DFT results

Crystal, Symmetry, Theory, Result
rhombohedral Zn₂Ti₃O₈, R3̄m, DFT-r2SCAN, in-plane (ab) electron effective mass 1.0 m₀; conduction-band effective mass along c 0.86 m₀
triclinic Ni₂Mn₃Ti(PO₄)₆, P1, r²SCAN+U, [11̄0]-direction electron mass 0.86 m₀; conduction-band effective mass at 3° from [110] 0.91 m₀
tetragonal Cs₂USBr₅, I4mm, r²SCAN+U, in-plane (ab) electron effective mass 4.1 m₀
monoclinic Li₃Mn₂TaS₆, C2/m, DFT-r2SCAN, effective electron mass at 2° to the a direction 0.69 m₀; me* along b 0.89 m₀; me* (2° from c*) 2.2 m₀
tetragonal Sr₈Sb₄OF₂, I4/mmm, r²SCAN+rVV10, in-plane (ab) electron effective mass 0.21 m₀; conduction-band effective mass along c 1.4 m₀
CsSF5, P21/m, DFT-r2SCAN, me* along b 2.1 m₀; me* (18° from c*) 2.5 m₀; effective electron mass at 18° to the a direction 16 m₀
STAS (Sr₃Al₃TaSi₂O₁₄), -, DFT-r2SCAN, in-plane (ab) electron effective mass 20 m₀; conduction-band effective mass along c 1.3 m₀
hexagonal FeAsO₄, P6₄22, r²SCAN+U, in-plane (ab) electron effective mass 47 m₀